Calculated properties

compound  symmetry  system  theory  result
W2Mo2S7Se  No. 156  biaxial ε∥ = -0.5%, (0001) plane  GFN1-xTB (tight binding)  me* 0.92 mₑ
Ti3VSi4  No. 6  under 5 GPa pressure  PBEsol  maximum first-shell bond length around titanium 2.704 Å; volume strain εV -2.872 %
In2Ga3P5  R3m  -  PBEsol  average volume per atom 22.2 Å3/atom
cubic perovskite BaMoO3  Pm-3m  at 2 GPa  PBEsol  softest optical mode frequency at q = 0 (negative if unstable) 141.9 1/cm